Ag2TlBSe4 (I-4) / MACE-MPA-0 (machine-learned potential) / volume: 24.7 Å³ per atom
ordered In0.25Ga0.75Sb (Cm) / DFT (PBEsol) / formation energy: -0.10 eV per atom
MgSiPBi (I212121) / DFT (r2SCAN) / electron effective mass: 0.16 electron masses
yttrium niobate (P2/c) / optB86b-vdW / electron effective mass: 1.94 electron masses